Formula  Case  Method  Remark  Result
amorphous SiO$_2$ surface model (OH coverage = 4.1 nm⁻²)  band of the bend of OH bonded to Si (the lower in wavenumber of 2 such; 2 modes per cell) at the reacting site after the step O-H* + SiMe3(OMe) → O-SiMe2(OMe)* + CH4, in-plane cell area of 1.5 nm²  rev-vdW-DF2  such values missed their lab check in r2SCAN+rVV10; one small patch, and a learned potential made the glass; the product may have lower forms  mean harmonic wavenumber weighted by IR intensity 1086 1/cm
gaseous RhCp(CO)(PMe3)  name: carbonyl(cyclopentadienyl)(trimethylphosphine)rhodium  binary-encounter-Bethe (BEB) theory on G0W0 levels//ωB97X-D3(BJ)  not checked against measurements  electron-impact ionization rate constant (Maxwellian EEDF, T$_e$ = 2 eV) 2.3e-15 m³/s; electron-impact ionization rate constant (Maxwellian EEDF, T$_e$ = 3 eV) 1.3e-14 m³/s; electron-impact ionization rate constant (Maxwellian EEDF, T$_e$ = 5 eV) 6.3e-14 m³/s; electron-impact ionization rate constant (Maxwellian EEDF, T$_e$ = 10 eV) 2.8e-13 m³/s